Calculated properties

compound & symmetry & case & theory & remark & result \\
\hline
cubic CdF$_{2}$ & - & under uniaxial strain of -4.5% in the [110] direction, other dimensions fixed & WC & doubtful & directional harmonic mean hole mass ⟨1/m$_{h}$*⟩⁻¹ 2.889 m_e \\
WSbI & P$\bar{6}$m2, No. 187 & cell parameters taken from WBiI & r2SCAN+rVV10 & - & DOS near E$_{F}$ (about ±0.2 eV) 0.922 states/eV per atom \\